Computed values

According to LAK, ordered In₀.₇₅Ga₀.₂₅P in R3m (biaxially strained by -1.6% in the (0001) plane) has a mean electron mass of 0.15 electron masses.

At the DFT (PBE) level, Ba3ZrSn2O9 in P4/mmm shows a mean electron mass of 0.20 electron masses.

At the rigid-ion Morse (force field) level, Si₂GeO₆ in C222 (biaxially strained by +2% in the (001) plane) shows an energy relative to the unstrained cell of 4.763 meV/atom and a mean in-plane stress, positive in tension of 2.546 GPa.

According to DFT (PBE), Sr₂MgWO₆ (strontium magnesium tungsten oxide) in I4/m (biaxially strained by -2% in the (001) plane) has an energy relative to the unstrained cell of 7.735 meV/atom and a mean in-plane stress, positive in tension of -4.762 GPa.